r²SCAN+U run on YV₀.₂₅Cr₀.₇₅O₃ in #62, random solid solution finished: mixing energy = 1.6 meV/atom, interaction parameter = 0.042 eV per shared site, net spin moment = 0.00 μB/atom, density = 5.68 g/cm³, volume above Vegard's law = 0.0 %
hybrid DFT (HSE06) run on triclinic C₁₅H₁₆AgN₃O₃S (0 1 0) surface in #2, H (out of 3 H) termination above H, half a plane of C, C, 2 H, H, C, 2 H (out of 3 H) and C, from the bulk band edges finished: ionization potential = 4.85 eV
r²SCAN+rVV10 run on orthorhombic TiBa₂S₄ in #62, small hole polaron finished: trapping energy = 0.19 eV, level above valence band = 0.75 eV, distortion energy = 0.56 eV
DFT (r2SCAN) run on monoclinic SnNa₂O₃ (1 0 1) surface in #15, O termination above Na₂SnO finished: surface energy = 0.81 J/m2